Calculated properties

compound  case  functional  remark  result
fcc Ir(100) roughened by a compact island of about half a monolayer of its own atoms  surface area per cell: 118 Å²  LAK + Boltzmann transport  the same calculation in r2SCAN missed its lab check  diffuse scattering fraction 1 - p (0 for specular scattering) 0.787; surface-scattering contribution to the resistivity–thickness product per surface, thick-film limit 5.91 μΩ cm nm
bcc Mo(110) with a single C adatom per supercell  surface area per cell: 112 Å²  r2SCAN + Boltzmann transport  this method missed its lab check  diffuse scattering fraction 1 - p (0 for specular scattering) 0.388; current-direction-averaged slope of film resistivity versus inverse thickness per surface, thick-film limit 4.09 μΩ cm nm; surface-scattering contribution to the resistivity–thickness product per surface, thick-film limit, current along [001] 5.07 μΩ cm nm; surface-scattering contribution to the resistivity–thickness product per surface, thick-film limit, current along [11̄0] 3.11 μΩ cm nm; diffuse electron scattering cross section per defect 31.7 Å²; surface-defect resistivity increase times thickness, referred to the clean surface, per 1 nm⁻² of defects 3.34 μΩ cm nm
bcc W(100) with a single Ta adatom per supercell  surface area per cell: 161 Å²  PBEsol + SOC + Boltzmann transport  the same calculation in r2SCAN missed its lab check; the bare face reconstructs in this cell  diffuse scattering fraction 1 - p (0 for specular scattering) 0.633; surface-scattering contribution to the resistivity–thickness product per surface, thick-film limit 12.79 μΩ cm nm; diffuse electron scattering cross section per defect 33.8 Å²; surface-defect resistivity increase times thickness, referred to the clean surface, per 1 nm⁻² of defects 6.82 μΩ cm nm
fcc Cu(100) slab with a clean, flat surface  (1×1) surface cell  PBEsol + Boltzmann transport  the same calculation in r2SCAN missed its lab check  diffuse scattering fraction 1 - p (0 for specular scattering) 0.005; surface-scattering contribution to the resistivity–thickness product per surface, thick-film limit 0.06 μΩ cm nm; degree of diffuse electron scattering 1 - p without relaxation (0 when purely specular) 0.004; dρ/d(1/t) per surface in the thick-film limit for specularity parameter p = 0 11.47 μΩ cm nm
CsCl-type IrAl(110) with random on-lattice roughness from 0.5 ML of self-adatoms  averaged over 2 configurations, surface cell area 101 Å²  PBEsol + SOC + Boltzmann transport  the same calculation in r2SCAN missed its lab check on pure metals; a wider cell would probably scatter more  diffuse scattering fraction 1 - p (0 for specular scattering) 0.419; current-direction-averaged slope of film resistivity versus inverse thickness per surface, thick-film limit 18.17 μΩ cm nm; surface-scattering contribution to the resistivity–thickness product per surface, thick-film limit, current along [001] 16.97 μΩ cm nm; surface-scattering contribution to the resistivity–thickness product per surface, thick-film limit, current along [11̄0] 19.31 μΩ cm nm
H/NiAl(100) (CsCl type, Al termination, 1 adatom/cell)  surface area per cell: 131 Å²  PBEsol + Boltzmann transport  the same calculation in r2SCAN missed its lab check on pure metals  diffuse scattering fraction 1 - p (0 for specular scattering) 0.048; surface-scattering contribution to the resistivity–thickness product per surface, thick-film limit 0.55 μΩ cm nm; diffuse electron scattering cross section per defect 3.3 Å²; surface-defect resistivity increase times thickness, referred to the clean surface, per 1 nm⁻² of defects 0.38 μΩ cm nm
fcc Al(111) with a single Ta adatom per supercell  surface area per cell: 111 Å²  r2SCAN + Boltzmann transport  this method missed its lab check  diffuse scattering fraction 1 - p (0 for specular scattering) 0.817; surface-scattering contribution to the resistivity–thickness product per surface, thick-film limit 7.74 μΩ cm nm; diffuse electron scattering cross section per defect 37.6 Å²; surface-defect resistivity increase times thickness, referred to the clean surface, per 1 nm⁻² of defects 3.56 μΩ cm nm
hcp Ru(0001) with one surface Ru vacancy per cell  101 Å² surface cell  r2SCAN + Boltzmann transport  this method missed its lab check  diffuse scattering fraction 1 - p (0 for specular scattering) 0.531; surface-scattering contribution to the resistivity–thickness product per surface, thick-film limit 3.80 μΩ cm nm; diffuse electron scattering cross section per defect 50.3 Å²; surface-defect resistivity increase times thickness, referred to the clean surface, per 1 nm⁻² of defects 3.60 μΩ cm nm
atomic hydrogen on the aluminum-terminated (100) facet of the CuAl₂ θ phase (one adatom per cell)  cleaved so that the top layer lies 1.09 Å above the next layer, (Al), surface cell of 115 Å²  r2SCAN + Boltzmann transport  this method missed its lab check on pure metals; the bare face reconstructs in this cell  diffuse scattering fraction 1 - p (0 for specular scattering) 0.470; current-direction-averaged slope of film resistivity versus inverse thickness per surface, thick-film limit 6.86 μΩ cm nm; surface-scattering contribution to the resistivity–thickness product per surface, thick-film limit, current along [001] 5.71 μΩ cm nm; surface-scattering contribution to the resistivity–thickness product per surface, thick-film limit, current along [010] 8.00 μΩ cm nm; diffuse electron scattering cross section per defect 0.2 Å²; surface-defect resistivity increase times thickness, referred to the clean surface, per 1 nm⁻² of defects 0.04 μΩ cm nm
fcc Rh(111) with a single H adatom per supercell  surface area per cell: 100 Å²  LAK + Boltzmann transport  the same calculation in r2SCAN missed its lab check  diffuse scattering fraction 1 - p (0 for specular scattering) 0.676; surface-scattering contribution to the resistivity–thickness product per surface, thick-film limit 3.50 μΩ cm nm; diffuse electron scattering cross section per defect 2.2 Å²; surface-defect resistivity increase times thickness, referred to the clean surface, per 1 nm⁻² of defects 0.11 μΩ cm nm
Si-terminated C54 TiSi2(010) with a flat, clean surface  cut with its top layer 0.72 Å above the next (Ti) layer, 163 Å² surface cell, with a the shortest axis and c the longest  PBEsol + Boltzmann transport  the same calculation in r2SCAN missed its lab check on pure metals; the bare face reconstructs in this cell  diffuse scattering fraction 1 - p (0 for specular scattering) 0.422; current-direction-averaged slope of film resistivity versus inverse thickness per surface, thick-film limit 8.18 μΩ cm nm; surface-scattering contribution to the resistivity–thickness product per surface, thick-film limit, current along [100] 4.53 μΩ cm nm; surface-scattering contribution to the resistivity–thickness product per surface, thick-film limit, current along [001] 12.00 μΩ cm nm; degree of diffuse electron scattering 1 - p without relaxation (0 when purely specular) 0.158; dρ/d(1/t) per surface in the thick-film limit for specularity parameter p = 0 19.38 μΩ cm nm